{"compound": "LaCuNb2O7Cl", "space_group": "Pbam", "method": "DFT-r2SCAN", "enthalpy of formation [eV per atom]": -2.69}